interstitial O near the interface of Al2O3 on cation-terminated In0.5Ga0.5As(001), 6.0 Å into the In0.5Ga0.5As from interface 2, the lower cation-terminated (001) face of In0.5Ga0.5As against Al2O3, bonded to 1 As + 1 Ga + 1 In at charge +2, bonded to 2 Ga + 2 In at charge -2 by TASK (remark: one site in one model; shallow levels aren't counted) → stable charge state q for EF anywhere in the In₀.₅Ga₀.₅As band gap 0.00 e
an As vacancy near the interface of pseudomorphic In0.5Al0.5As on In0.5Ga0.5As(001), 6.6 Å into the In0.5Ga0.5As from interface 1, at a site bonded to 2 Ga + 2 In by HSE06 (remark: one site in one model; shallow levels aren't counted) → stable charge state q for EF anywhere in the In₀.₅Ga₀.₅As band gap 1 e
a P vacancy near the interface of pseudomorphic In0.5Ga0.5As on InP(001), 2.3 Å into the InP from interface 1, at a site bonded to 4 In by HSE06 (remark: one site in one model; shallow levels aren't counted) → stable charge state q for EF anywhere in the In₀.₅Ga₀.₅As band gap 1 e